{"compound": "Tl4HgI2Br4", "space_group": "P4/mnc, no. 128", "method": "an optimally tuned hybrid (PBE-based)", "tuned fraction of short-range exact exchange [%]": 38.5, "⟨r²⟩ − ⟨r⟩² of the Wannier function used for tuning [Å²]": 2.38}
{"compound": "LiBrO3·H2O", "space_group": "P1, no. 1", "method": "rev-vdW-DF2", "density ρ [g/cm^3]": 2.77}
{"compound": "Na6CdTe4", "space_group": "P63mc, no. 186", "method": "r2SCAN+rVV10", "static relative permittivity": 10}
{"compound": "Li3Cu3P2", "space_group": "R3m, no. 160", "method": "DFT (PBE)", "calculated bandgap energy [eV]": 0.0}
{"compound": "TlAsO3", "space_group": "R-3, no. 148", "method": "r2SCAN+rVV10", "m_e* [m_e]": 0.88}
{"compound": "PtAg", "space_group": "P-6m2, no. 187", "method": "linear response in PBEsol", "electron-phonon coupling constant": 0.21}
{"compound": "AgSn3SbTe5", "space_group": "R3m, no. 160", "method": "r2SCAN+rVV10", "average volume per atom [Å^3/atom]": 30}
{"compound": "LaPdP", "space_group": "P63/mmc, no. 194", "method": "r2SCAN, from the Fermi surface", "⟨ħω_p⟩ [eV]": 1.58}